{"formula": "ScBaF5", "sg": "P4/mmm", "xc": "B1WC", "calculated Eg^dir [eV]": 7.199}
{"formula": "Al2AuS3I", "sg": "Cm", "xc": "HSE06", "calculated energy band gap [eV]": 2.35}
{"formula": "WV4Ta", "sg": "F-43m", "xc": "PET-OMat-S (machine-learned potential)", "Voigt–Reuss–Hill shear modulus [GPa]": 78.07, "VRH-averaged elastic modulus E [GPa]": 208.5, "elastic stiffness constant C11 [GPa]": 315.2, "elastic stiffness constant C12 [GPa]": 158.4, "elastic stiffness constant C44 [GPa]": 77.85, "ν_VRH": 0.335}
{"formula": "NiAs-type titanium arsenide", "case": "at 4 GPa", "xc": "HSE06", "density of states N(E) averaged over approximately EF ± 0.2 eV [states/eV per atom]": 0.582, "mean magnitude of the group velocity on the Fermi surface [10⁵ m/s]": 3.231}
{"formula": "RuAl7", "sg": "Fmmm", "xc": "r2SCAN+SOC", "remark": "doubtful: the average over energy may be far from the value at the Fermi level itself, and can even change the other way", "density of states N(E) averaged over approximately EF ± 0.2 eV [states/eV per atom]": 0.357}
{"formula": "NiFeO3", "sg": "R-3", "xc": "r2SCAN", "average volume per atom [Å^3/atom]": 9.4}
{"formula": "AgO2F6", "sg": "P-1", "case": "at 1 GPa", "xc": "r2SCAN+rVV10", "magnetization M [μ_B/atom]": 0.11}
{"formula": "Zr2TaNbO8F2", "sg": "P2", "xc": "DD-RSH-CAM", "calculated energy band gap [eV]": 6.20}
{"formula": "CuCaF6", "sg": "R-3", "case": "+0.8% biaxial strain in the (0001) plane", "xc": "r2SCAN", "calculated energy band gap [eV]": 0.00}
{"formula": "SnFr2Cl4", "sg": "I4/mmm", "xc": "HSE06", "average volume per atom [Å^3/atom]": 40.0}
{"formula": "MgPt2La2", "sg": "C2/m", "xc": "r2SCAN+SOC", "density of states N(E) averaged over approximately EF ± 0.4 eV [states/eV per atom]": 0.688}
{"formula": "AlCuV2", "sg": "P4/mmm", "xc": "HISS", "average volume per atom [Å^3/atom]": 12.9}